Calculated properties

Si(100)-(2×1), with one F on each dimer atom, etch step (*Si)2(*SiF)SiF + HF(g) → (*Si)2SiF2 + *SiHF (HF breaking the Si-Si dimer bond), 1.18 nm² cell / transition-state theory on r2SCAN+rVV10 (remark: this method missed its lab check on barriers) / log10 r (r in s⁻¹ per free site) from the gas phase at 1 Torr, 25 °C -15.5 / log10 r (r in s⁻¹ per free site) from the gas phase at 1 Torr, 250 °C -7.5 / log10 r (r in s⁻¹ per free site) from the gas phase at 1 Torr, 600 °C -3.1 / log10(k/s⁻¹) from the adsorbed state at 25 °C -11.0 / log10(k/s⁻¹) from the adsorbed state at 250 °C -0.9 / log10(k/s⁻¹) from the adsorbed state at 600 °C 4.5
amorphous SiO2 surface with an OH density of 4.1 nm⁻², reaction O-SiMe(OMe)2* + H2O → O-SiMe(OH)(OMe)* + MeOH (co-reactant's ligand exchange; following O-H* + SiMe(OMe)3 → O-SiMe(OMe)2* + MeOH; the grafted Si is bonded to one O of the surface), 1.45 nm² surface cell / transition-state theory on RPBE//r2SCAN+rVV10 (remark: r2SCAN+rVV10 missed its lab check on barriers; one patch of a glass that a learned potential made) / log10 r (r in s⁻¹ per free site), from the gas phase at 1 Torr and 100 °C -15.9 / log10 r (r in s⁻¹ per free site), from the gas phase at 1 Torr and 200 °C -12.3 / log10 r (r in s⁻¹ per free site), from the gas phase at 1 Torr and 300 °C -10.0 / log10 r (r in s⁻¹ per free site), from the gas phase at 1 Torr and 400 °C -8.4